Calculated properties

DFT (r2SCAN) predicts that an O atom (bonded to 2 In, 1 Ga and 1 Zn; 2.74 Å from the defect) at interstitial H (charge -1; as H on metal; nearest metals Ga at 1.8 Å, In at 1.9 Å, Ga at 2.6 Å, In at 2.8 Å and Zn at 3.5 Å) in a-InGaZnO4 (cooling rate 3 K/ps) (remark: such values missed their lab check; a learned potential made the glass; usually not the lowest form at this charge; includes a lasting rearrangement of the glass) has a C_Q (e²qQ/h) of ¹⁷O of -2.54 MHz and an asymmetry η_Q of the quadrupole coupling tensor of 0.80.

HSE06 on r2SCAN geometries predicts that an O atom (bonded to 1 In and 2 Ga; 3.44 Å from the defect) at an O vacancy (charge 0; the missing O was bonded to 3 In and 1 Ga; nearest metals Ga at 1.8 Å, In at 2.0 Å, In at 2.0 Å, In at 2.8 Å and In at 3.6 Å) in amorphous In-Ga mixed oxide with a molar In-to-Ga ratio of 1:2 (remark: such values missed their lab check; a learned potential made the glass) has a C_Q (e²qQ/h) of ¹⁷O of 4.54 MHz.

DFT (r2SCAN) predicts that an O atom (bonded to 3 Ga and 1 Zn; 2.35 Å from the defect) at interstitial H (charge -1; as H on metal; nearest metals In at 1.8 Å, Ga at 2.2 Å, Ga at 2.5 Å, Ga at 2.7 Å and In at 2.8 Å) in amorphous In-Ga-Zn oxide (In:Ga:Zn = 1:4:1) (remark: such values missed their lab check; a learned potential made the glass; usually not the lowest form at this charge; includes a lasting rearrangement of the glass) has a C_Q (e²qQ/h) of ¹⁷O of -4.04 MHz and an asymmetry η_Q of the quadrupole coupling tensor of 0.66.

HSE06 on r2SCAN geometries gives an O atom (bonded to 3 Ga; 2.30 Å from the defect) at interstitial H (charge +1; as a hydroxyl; nearest metals Ga at 2.3 Å, Ga at 2.3 Å, Ga at 2.5 Å, Ga at 3.3 Å and Ga at 3.3 Å) in amorphous Ga-Zn mixed oxide with a molar Ga-to-Zn ratio of 5:1 (remark: such values missed their lab check; a learned potential made the glass) a C_Q (e²qQ/h) of ¹⁷O of 5.28 MHz.

LAK on r2SCAN geometries predicts that an O atom (bonded to 3 In and 1 Ga; 3.99 Å from the defect) at interstitial H (charge -1; as H on metal; nearest metals In at 1.7 Å, Ga at 2.4 Å, Ga at 2.9 Å, In at 2.9 Å and In at 3.2 Å) in amorphous multicomponent oxide with In, Ga and Zn cations in a mole ratio of 3:1:1 (remark: such values missed their lab check; a learned potential made the glass; usually not the lowest form at this charge) has a C_Q (e²qQ/h) of ¹⁷O of 2.36 MHz.

LAK on r2SCAN geometries gives an O atom (bonded to 1 Ga and 2 Zn; 2.96 Å from the defect) at interstitial H (charge -1; as a hydroxyl; nearest metals Ga at 2.4 Å, Zn at 2.5 Å, Ga at 2.7 Å, Zn at 2.8 Å and Ga at 2.9 Å) in amorphous Ga-Zn mixed oxide with a molar Ga-to-Zn ratio of 2:1 (remark: such values missed their lab check; a learned potential made the glass; metals trap two of the electrons; includes a lasting rearrangement of the glass) a C_Q (e²qQ/h) of ¹⁷O of 5.20 MHz.

DFT (r2SCAN) predicts that an O atom (bonded to 2 In and 1 Ga; 3.87 Å from the defect) at interstitial H (charge -1; as H on metal; nearest metals Zn at 1.6 Å, In at 2.0 Å, Zn at 2.4 Å, Zn at 2.6 Å and Zn at 3.2 Å) in amorphous multicomponent oxide with In, Ga and Zn cations in a mole ratio of 5:1:6 (remark: such values missed their lab check; a learned potential made the glass; usually not the lowest form at this charge; includes a lasting rearrangement of the glass) has a C_Q (e²qQ/h) of ¹⁷O of -5.02 MHz and an asymmetry η_Q of the quadrupole coupling tensor of 0.76.

HSE06 on r2SCAN geometries predicts that an O atom (bonded to 3 In; 3.79 Å from the defect) at interstitial H (charge -1; as H on metal; nearest metals In at 1.8 Å, In at 2.0 Å, In at 2.9 Å, In at 3.1 Å and In at 3.1 Å) in In2O3 in the amorphous phase (remark: such values missed their lab check; a learned potential made the glass; usually not the lowest form at this charge; includes a lasting rearrangement of the glass) has a C_Q (e²qQ/h) of ¹⁷O of -3.58 MHz.

LAK on r2SCAN geometries gives an O atom (bonded to 1 In and 2 Ga; 3.72 Å from the defect) at an O vacancy holding one H (charge +1; as H on metal; the missing O was bonded to 4 In; nearest metals In at 2.0 Å, In at 2.2 Å, In at 2.4 Å, In at 2.6 Å and In at 3.3 Å) in amorphous In-Ga oxide (In:Ga = 3:1) (remark: such values missed their lab check; a learned potential made the glass) a C_Q (e²qQ/h) of ¹⁷O of 2.41 MHz.

LAK on r2SCAN geometries gives an O atom (bonded to 1 Ga and 2 Zn; 2.70 Å from the defect) at interstitial H (charge -1; as H on metal; nearest metals Zn at 1.6 Å, Zn at 1.7 Å, In at 2.9 Å, In at 2.9 Å and Zn at 3.0 Å) in amorphous In-Ga-Zn oxide (In:Ga:Zn = 1:1:4) (remark: such values missed their lab check; a learned potential made the glass; usually not the lowest form at this charge) a C_Q (e²qQ/h) of ¹⁷O of 4.02 MHz.

DFT (r2SCAN) gives an O atom (bonded to 1 In and 2 Zn; 3.70 Å from the defect) at interstitial H (charge -1; as a hydroxyl; nearest metals Zn at 2.5 Å, Zn at 2.5 Å, In at 2.7 Å, In at 2.9 Å and Zn at 3.0 Å) in amorphous In-Zn mixed oxide with a molar In-to-Zn ratio of 1:2 (remark: such values missed their lab check; a learned potential made the glass; it may ionize in a larger cell; metals trap two of the electrons, and in HSE06 such forms are almost never as stable as charge +1; includes a lasting rearrangement of the glass) a C_Q (e²qQ/h) of ¹⁷O of 5.31 MHz and an asymmetry η_Q of the quadrupole coupling tensor of 0.54.

LAK on r2SCAN geometries predicts that an O atom (neighbours Zn at 1.88 Å (which has 3 O), Zn at 1.90 Å (4 O), Zn at 1.92 Å (4 O); 3.35 Å from the defect) at an O vacancy (charge 0; the missing O was bonded to 4 Zn; nearest metals Zn at 1.6 Å, Zn at 1.7 Å, Zn at 1.8 Å, Zn at 2.0 Å and Zn at 3.4 Å) in amorphous In-Zn oxide (In:Zn = 1:5) (remark: such values missed their lab check; a learned potential made the glass) has a C_Q (e²qQ/h) of ¹⁷O of 3.85 MHz and an asymmetry η_Q of the quadrupole coupling tensor of 0.22.

LAK on r2SCAN geometries predicts that an O atom (neighbours Zn at 2.09 Å (which has 3 O), In at 2.11 Å (5 O), In at 2.11 Å (5 O), In at 2.33 Å (6 O); 2.56 Å from the defect) at interstitial H (charge -1; as H on metal; nearest metals Zn at 1.6 Å, In at 1.9 Å, In at 2.8 Å, Ga at 3.1 Å and In at 3.4 Å) in amorphous multicomponent oxide with In, Ga and Zn cations in a mole ratio of 3:2:1 (remark: such values missed their lab check; a learned potential made the glass; usually not the lowest form at this charge; includes a lasting rearrangement of the glass; the sign means little, as η is near 1) has a C_Q (e²qQ/h) of ¹⁷O of 1.62 MHz and an asymmetry η_Q of the quadrupole coupling tensor of 0.77.

DFT (r2SCAN) gives an O atom (bonded to 3 In and 1 Ga; 3.13 Å from the defect) at an O vacancy holding one H (charge +1; as H on metal; the missing O was bonded to 2 In and 1 Ga; nearest metals Ga at 1.9 Å, In at 2.3 Å, In at 2.6 Å, In at 3.2 Å and In at 3.4 Å) in amorphous In-Ga mixed oxide with a molar In-to-Ga ratio of 2:1 (remark: such values missed their lab check; a learned potential made the glass) a C_Q (e²qQ/h) of ¹⁷O of 2.90 MHz and an asymmetry η_Q of the quadrupole coupling tensor of 0.76.

HSE06 on r2SCAN geometries gives an O atom (bonded to 2 Ga and 1 Zn; 2.48 Å from the defect) at an O vacancy holding one H (charge -1; as H on metal; the missing O was bonded to 2 Ga and 1 Zn; nearest metals Ga at 1.5 Å, Ga at 1.7 Å, Zn at 2.3 Å, Ga at 3.2 Å and Ga at 3.3 Å) in amorphous multicomponent oxide with In, Ga and Zn cations in a mole ratio of 1:3:2 (remark: such values missed their lab check; a learned potential made the glass; metals trap two of the electrons, and in HSE06 such forms are almost never as stable as charge +1) a C_Q (e²qQ/h) of ¹⁷O of 5.19 MHz.

HSE06 on r2SCAN geometries gives an O atom (bonded to 1 In and 2 Ga; 3.47 Å from the defect) at interstitial H (charge -1; as a hydroxyl; nearest metals Ga at 2.4 Å, In at 2.5 Å, In at 2.6 Å, Ga at 2.6 Å and Ga at 2.8 Å) in amorphous In-Ga mixed oxide with a molar In-to-Ga ratio of 1:1 (remark: such values missed their lab check; a learned potential made the glass; it may ionize in a larger cell; metals trap two of the electrons, and in HSE06 such forms are almost never as stable as charge +1; includes a lasting rearrangement of the glass) a C_Q (e²qQ/h) of ¹⁷O of 5.13 MHz.

DFT (r2SCAN) gives an O atom (bonded to 1 Ga and 2 Zn at 1.81 to 2.05 Å) in amorphous Ga-Zn mixed oxide with a molar Ga-to-Zn ratio of 1:1 (defect-free, quenched sample 3) (remark: such values missed their lab check; a learned potential made the glass) a C_Q (e²qQ/h) of ¹⁷O of 3.62 MHz and an asymmetry η_Q of the quadrupole coupling tensor of 0.81.

DFT (r2SCAN) predicts that an O atom (bonded to 3 Ga; 2.77 Å from the defect) at an O vacancy holding one H (charge +1; as H on metal; the missing O was bonded to 1 Ga and 3 Zn; nearest metals Ga at 1.8 Å, Zn at 2.3 Å, Zn at 2.4 Å, Zn at 2.5 Å and Zn at 3.6 Å) in amorphous Ga-Zn mixed oxide with a molar Ga-to-Zn ratio of 1:2 (remark: such values missed their lab check; a learned potential made the glass) has a C_Q (e²qQ/h) of ¹⁷O of 5.83 MHz and an asymmetry η_Q of the quadrupole coupling tensor of 0.07.

LAK on r2SCAN geometries predicts that an O atom (bonded to 2 Ga and 1 Zn; 2.63 Å from the defect) (the lower in coupling of 2 such) at an O vacancy with one H 3.7 Å away (charge -1; as H on metal; the missing O was bonded to 2 Ga and 1 Zn; the metals nearest to the vacant site are Zn at 1.4 Å, In at 1.9 Å, Zn at 2.3 Å, Ga at 3.0 Å and Zn at 3.3 Å) in amorphous multicomponent oxide with In, Ga and Zn cations in a mole ratio of 1:1:2 (remark: such values missed their lab check; a learned potential made the glass; metals trap two of the electrons, and in HSE06 such forms are almost never as stable as charge +1) has a C_Q (e²qQ/h) of ¹⁷O of 4.45 MHz.

DFT (r2SCAN) predicts that an O atom (bonded to 3 In and 1 Ga; 2.92 Å from the defect) at an O vacancy with one H 2.1 Å away (charge -1; as H on metal; the missing O was bonded to 2 In and 1 Ga; the metals nearest to the vacant site are Ga at 1.5 Å, In at 1.7 Å, In at 2.3 Å, Ga at 3.8 Å and In at 3.9 Å) in amorphous In-Ga-Zn oxide (In:Ga:Zn = 2:1:1) (remark: such values missed their lab check; a learned potential made the glass; metals trap two of the electrons, and in HSE06 such forms are almost never as stable as charge +1) has a C_Q (e²qQ/h) of ¹⁷O of 1.48 MHz and an asymmetry η_Q of the quadrupole coupling tensor of 0.77.

HSE06 on r2SCAN geometries predicts that an O atom (bonded to 1 In, 1 Ga and 1 Zn; 2.12 Å from the defect) at interstitial H (charge -1; as a hydroxyl; nearest metals Ga at 2.4 Å, Ga at 2.4 Å, In at 2.8 Å, Ga at 2.9 Å and Ga at 3.0 Å) in amorphous multicomponent oxide with In, Ga and Zn cations in a mole ratio of 1:2:1 (remark: such values missed their lab check; a learned potential made the glass; it may ionize in a larger cell; metals trap two of the electrons, and in HSE06 such forms are almost never as stable as charge +1; includes a lasting rearrangement of the glass) has a C_Q (e²qQ/h) of ¹⁷O of -3.32 MHz.

HSE06 on r2SCAN geometries gives an O atom (bonded to 3 Ga at 1.81 to 2.21 Å) in Ga2O3 in the amorphous phase (defect-free, quenched sample 7) (remark: such values missed their lab check; a learned potential made the glass) a C_Q (e²qQ/h) of ¹⁷O of 4.31 MHz.

LAK on r2SCAN geometries gives an O atom (bonded to 4 In; 2.73 Å from the defect) at interstitial H (charge -1; as H on metal; nearest metals In at 1.9 Å, In at 1.9 Å, In at 3.1 Å, In at 3.3 Å and Zn at 3.4 Å) in amorphous In-Zn mixed oxide with a molar In-to-Zn ratio of 5:1 (remark: such values missed their lab check; a learned potential made the glass; usually not the lowest form at this charge) a C_Q (e²qQ/h) of ¹⁷O of 1.78 MHz.

LAK on r2SCAN geometries predicts that an O atom (bonded to 4 Zn; 3.09 Å from the defect) at interstitial H (charge -1; as H on metal; nearest metals Zn at 1.6 Å, Zn at 1.6 Å, Zn at 2.8 Å, Zn at 2.9 Å and Zn at 3.2 Å) in amorphous Ga-Zn mixed oxide with a molar Ga-to-Zn ratio of 1:5 (remark: such values missed their lab check; a learned potential made the glass; usually not the lowest form at this charge; includes a lasting rearrangement of the glass) has a C_Q (e²qQ/h) of ¹⁷O of -1.70 MHz.